* Al3Ti [I4/mmm, #139], solute Li atoms, rich conditions defined by equilibrium with the elemental solids or by vacancy formation energies falling to zero, other intermetallic or compound phases disregarded: optB86b-vdW on r2SCAN geometries (remark: the same calculation in r2SCAN missed its lab check; this route is in doubt) equilibrium activation energy for diffusion by the Al vacancy mechanism, relative to its most stable site (Ti-rich limit) 2.66 eV, Al-rich equilibrium activation enthalpy of diffusion via V_Al, with its most stable site as the zero of energy 4.44 eV
* Al3Sc [Pm-3m, #221], solute W atoms, rich conditions defined by equilibrium with the elemental solids or by vacancy formation energies falling to zero, other intermetallic or compound phases disregarded: optB86b-vdW on r2SCAN geometries (remark: the same calculation in r2SCAN missed its lab check) Al-rich equilibrium activation enthalpy of diffusion via V_Al, with its most stable site as the zero of energy 4.35 eV, equilibrium activation energy for diffusion by the Al vacancy mechanism, relative to its most stable site (Sc-rich limit) 2.83 eV